Calculated properties

## orthorhombic SrBaO$_{4}$ (Cmmm)
DFT-LDA results
average electron effective mass: 0.57 m₀

## trigonal Zn$_{2}$SrF$_{6}$ (P$\bar{3}$1m)
GGA-PBEsol results
average electron effective mass: 0.53 m₀

## hexagonal CaSrNI (P6$_{3}$mc)
r2SCAN+D4 results
average electron effective mass: 0.67 m₀

## ZrPt2S6 (C2/m)
DFT-LDA results
remark: doubtful
average electron effective mass: 0.78 m₀

## K2CdGeS4 (I-4)
r2SCAN+SOC results
average electron effective mass: 0.38 m₀

## rhombohedral CrRbS$_{2}$ (R3m)
GGA-PBEsol results
average electron effective mass: 0.83 m₀

## tetragonal Fr$_{2}$GeCl$_{4}$ (I4/mmm)
r2SCAN+SOC results
average electron effective mass: 0.26 m₀

## Rb2YSbTe4 (P2/m)
HLE17 results
remark: doubtful
average electron effective mass: 0.30 m₀